Computed values

According to HSE06 hybrid DFT, Sr<sub>6</sub>MgHf(BO<sub>3</sub>)<sub>6</sub> (space group R-3) has a V/N of 12.2 Å³/atom.
At the r2SCAN meta-GGA level, a (0 2 1) slab of ThGe<sub>2</sub> (space group Cmcm) (remark: on (021), next to Ge and Th) shows a final-state energy for H<sub>2</sub> dissociation onto adjacent sites (r2SCAN) of -0.69 eV.
At the r²SCAN+U+rVV10 level, haydeeite (Cu<sub>3</sub>Mg(OH)<sub>6</sub>Cl<sub>2</sub>) shows a mass per unit volume of 3.39 g/cm3 and a formation energy with respect to competing phases of -21 meV per atom.
According to r2SCAN meta-GGA, AgNbO3 (space group Pbcm) has a net magnetization of 0.00 μB per atom.
At the PET-MAD corrected by r²SCAN, by classical dynamics at 300 K level, α-ThSi2-type LaSi2 (space group I41/amd) (temperature: 1200) shows a linear CTE at 300 K (MD, DFT-corrected potential) of 14.3 10⁻⁶/K.
According to the study of a defect (r²SCAN, against HSE06's band edges), a Cl<sub>i</sub> center in ZnSiN<sub>2</sub> (space group P-4m2) has a defect formation energy E<sub>f</sub> (E<sub>F</sub> at midgap, most favorable chemical potentials) of 8.96 eV and an E<sub>f</sub>(Cl_i) at E<sub>F</sub> = E<sub>VBM</sub> + E<sub>g</sub>/2 with μ_Cl at its elemental value of 6.89 eV.
At the r2SCAN meta-GGA level, CoCuZnGa (space group F-43m) shows a shear modulus G of 60 GPa and a Young's modulus of elasticity of 157 GPa.
At the r2SCAN meta-GGA level, a (1 0 0) slab of Mg<sub>13</sub>Hg<sub>4</sub>Al<sub>12</sub> (space group I-43m) shows a workfunction of 4.06 eV.
According to derived from HSE06 and from a hydrogen-like model (on r²SCAN's band mass), a Na<sub>Sr</sub> center in Sr<sub>2</sub>Bi<sub>2</sub>O<sub>2</sub>S<sub>3</sub> (space group C2/m) has an impurity acceptor level depth, measured from the closest band edge of 0.01 eV.
At the r2SCAN meta-GGA level, TbCoSi<sub>3</sub> (space group I4mm) shows a bulk modulus B of 133 GPa.
According to r²SCAN+rVV10, against HSE06's band edges, a Sb<sub>Te</sub> center in BaTeI (space group Immm) has an energy separation between the deepest defect level and the nearest band edge of 0.65 eV and a donor CTL below the CB minimum of 0.95 eV.
According to r²SCAN+rVV10, a (0001) slab of NaPtGa<sub>2</sub> (space group R-3m) has a surface energy γ of 0.19 J m-2.